Simulation summary

r2SCAN run on Cs2Hg2MgTe4 (Ibam, #72) finished: shear modulus of elasticity = 8 GPa, Young modulus = 20 GPa
r2SCAN+D4 run on AlH3Mo3N8OSi2 (Cm, #8) finished: shear modulus of elasticity = 53 GPa, Young modulus = 137 GPa
r2SCAN+rVV10 run on NaAlTe2 (Pna21) finished: shear modulus of elasticity = 11 GPa, Young modulus = 27 GPa
r2SCAN+rVV10 run on CuPt7Sn8Te8 (P1, #1) finished: shear modulus of elasticity = 47 GPa, Young modulus = 123 GPa
r2SCAN+U run on Bi3O6Y (P2_1/c, #14) finished: shear modulus of elasticity = 18 GPa, Young modulus = 46 GPa
r2SCAN run on Ba6O9SSi2 (Fm-3m, #225) finished: shear modulus of elasticity = 35 GPa, Young modulus = 91 GPa
r2SCAN run on NiZnSn (F-43m) finished: shear modulus of elasticity = 39 GPa, Young modulus = 105 GPa
r2SCAN run on Cd2NiTi5 (P4mm, #99) finished: shear modulus of elasticity = 47 GPa, Young modulus = 124 GPa
r2SCAN run on M'-type LuO4Ta finished: shear modulus of elasticity = 70 GPa, Young modulus = 179 GPa
PBEsol run on ordered Ta0.5Nb0.5C (P6_3/mmc, #194) finished: shear modulus of elasticity = 223 GPa, Young modulus = 547 GPa
r2SCAN run on Ge3Ir2Te3 (R-3, #148) finished: shear modulus of elasticity = 70 GPa, Young modulus = 172 GPa
r2SCAN+U run on MoO3 (R-3, #148) finished: shear modulus of elasticity = 27 GPa, Young modulus = 64 GPa
r2SCAN+rVV10 run on Pt3Rh6Se16 (P2/m, #10) finished: shear modulus of elasticity = 17 GPa, Young modulus = 47 GPa
r2SCAN+rVV10 run on GaHgIn2P5Sn (C222_1, #20) finished: shear modulus of elasticity = 37 GPa, Young modulus = 94 GPa
r2SCAN run on ordered MnGe0.25Si0.75 (R3, #146) finished: shear modulus of elasticity = 100 GPa, Young modulus = 250 GPa
PBEsol run on As2MgO6 (P-31m, #162) finished: shear modulus of elasticity = 82 GPa, Young modulus = 207 GPa